Ni5IrCu2 in Immm by r2SCAN → elastic constant C44 133 GPa, elastic constant C55 133 GPa, elastic constant C66 53.4 GPa
Mg3MoN4 in C2/m by r2SCAN → elastic constant C11 118 GPa, elastic constant C12 69.1 GPa, elastic constant C13 83.4 GPa, elastic constant C22 220 GPa, elastic constant C23 129 GPa, elastic constant C33 225 GPa
HgB4O7 (mercury tetraborate) in Pmn2_1 by r2SCAN → elastic constant C44 104 GPa, elastic constant C55 63.7 GPa, elastic constant C66 44.8 GPa
Ba2BiAlTe5 in Cmc2_1 by r2SCAN+rVV10 → elastic constant C44 11.2 GPa, elastic constant C55 31.6 GPa, elastic constant C66 19.5 GPa
MnInO3 in P-1 by r2SCAN+U → elastic constant C45 -1.0 GPa, elastic constant C46 -10.5 GPa, elastic constant C56 -0.3 GPa
CoNi3 in Pmmm by r2SCAN → elastic constant C44 148 GPa, elastic constant C55 45.1 GPa, elastic constant C66 142 GPa
MnNi4 in I4/m by r2SCAN → elastic constant C11 288 GPa, elastic constant C12 120 GPa, elastic constant C13 155 GPa, elastic constant C33 255 GPa, elastic constant C44 134 GPa, elastic constant C66 95.5 GPa
Ca3YPd4 in P4/mmm by r2SCAN → elastic constant C11 106 GPa, elastic constant C12 49.7 GPa, elastic constant C13 43.2 GPa, elastic constant C33 99.8 GPa, elastic constant C44 26.4 GPa, elastic constant C66 29.0 GPa